DFT results

HZO (HfZrO₄) in Pmmn, #59; DFT (PBEsol); theoretical minimum vertical band gap: 4.085 eV